Simulation summary

We ran r²SCAN+rVV10 on the (10-11) surface of La3ZnN in R-3c (ending in half a plane of N over La) and found that its outward shift δz of outer N atoms with respect to mid-slab is -0.71 Å.
We ran r2SCAN on a (101̄1)-oriented HgCd₂O₃ surface in No. 166 (terminated by a half layer of O over Cd) and found that its outward shift δz of outer O atoms with respect to mid-slab is -0.31 Å.
When a (001)-oriented TaW surface in No. 74 (terminated by W over Ta) is calculated with r2SCAN, the outward shift δz of outer W atoms with respect to mid-slab is -0.14 Å.
When a (001)-oriented tetragonal Ru₂Sn₃ surface (terminated by a half layer of RuSn₂ over Ru) is calculated with r2SCAN, the outward shift δz of outer Ru atoms with respect to mid-slab is -0.63 Å and the outward shift δz of outer Sn atoms with respect to mid-slab is -0.05 Å.
When a (112)-oriented CuAu-I ordered InGaAs₂ surface in No. 115 (terminated by As over InGa) is calculated with r²SCAN+rVV10, the outward shift δz of outer As atoms with respect to mid-slab is 0.26 Å.
We ran r2SCAN on a (111)-oriented L21 Co₂ZnGe surface (terminated by a half layer of Zn over Co) and found that its outward shift δz of outer Zn atoms with respect to mid-slab is 0.05 Å.
When the (11-1) surface of Ca2Pt2Ga in C2/c (ending in CaGa over Pt) is calculated with r2SCAN, the outward shift δz of outer Ca atoms with respect to mid-slab is -0.07 Å and the outward shift δz of outer Ga atoms with respect to mid-slab is -0.15 Å.
We ran r2SCAN on a (101̄1)-oriented Co₂Ir₃ surface in No. 166 (terminated by a half layer of Ir over Ir and Co) and found that its outward shift δz of outer Ir atoms with respect to mid-slab is -0.19 Å.
We ran r2SCAN on the (103) surface of DyOs2Si2 in I4/mmm (ending in Os over Si) and found that its outward shift δz of outer Os atoms with respect to mid-slab is -0.12 Å.
We ran r²SCAN+U+rVV10 on the (10-14) surface of molysite (FeCl3) in R-3 (ending in FeCl2 over Cl) and found that its outward shift δz of outer Fe atoms with respect to mid-slab is -0.29 Å.
When a (110)-oriented LaIr₂ surface in No. 227 (terminated by a half layer of Ir over LaIr) is calculated with r2SCAN, the outward shift δz of outer Ir atoms with respect to mid-slab is -0.24 Å.
When a (101̄0)-oriented NaNbS₂ surface in No. 194 (terminated by S over NaNb) is calculated with r2SCAN, the outward shift δz of outer S atoms with respect to mid-slab is 0.01 Å.
When the (100) surface of Pt2AuAl in P4/mmm (ending in half a plane of Pt over AuAl) is calculated with r2SCAN, the outward shift δz of outer Pt atoms with respect to mid-slab is -0.29 Å.
We ran r2SCAN on a (100)-oriented EuHg surface in No. 221 (terminated by a half layer of Hg over Eu) and found that its outward shift δz of outer Hg atoms with respect to mid-slab is -0.11 Å.
When a (100)-oriented Mo₅As₄ surface in No. 87 (terminated by As over Mo) is calculated with r2SCAN, the outward shift δz of outer As atoms with respect to mid-slab is 0.31 Å.
When a (111̄)-oriented C₂₀H₁₂Cd₃N₁₄S₆ surface in No. 2 (terminated by S over S and HS) is calculated with r²SCAN+rVV10, the outward shift δz of outer S atoms with respect to mid-slab is 0.00 Å.
We ran r2SCAN on a (111)-oriented Cu surface (terminated by Cu over Cu) and found that its outward shift δz of outer Cu atoms with respect to mid-slab is -0.01 Å.
When the (100) surface of B2 AuZn in Pm-3m (ending in half a plane of Zn over Au) is calculated with r2SCAN, the outward shift δz of outer Zn atoms with respect to mid-slab is -0.37 Å.
We ran r²SCAN+rVV10 on the (0001) surface of P in P-3m1 (ending in P over P) and found that its outward shift δz of outer P atoms with respect to mid-slab is 0.02 Å.
When the (100) surface of La2Co2Ga2C in C2/m (ending in half a plane of C over La) is calculated with r2SCAN, the outward shift δz of outer C atoms with respect to mid-slab is -1.11 Å.
When a (110)-oriented YVO₂(SeO₃)₂ surface in No. 39 (terminated by O over O and O) is calculated with r2SCAN, the outward shift δz of outer O atoms with respect to mid-slab is 0.20 Å.
We ran r²SCAN+rVV10 on a (111̄)-oriented C₈H₁₀K₂N₂Zn surface in No. 15 (terminated by H over a half layer of H, H and C) and found that its outward shift δz of outer H atoms with respect to mid-slab is 0.01 Å.
We ran r2SCAN on the (13-2) surface of Sc5Ga3 in C2/m (ending in Sc over ScGa) and found that its outward shift δz of outer Sc atoms with respect to mid-slab is -0.35 Å.
We ran r²SCAN+rVV10 on a (201̄)-oriented Zr₂Te surface in No. 12 (terminated by Te over Zr and Zr) and found that its outward shift δz of outer Te atoms with respect to mid-slab is 0.24 Å.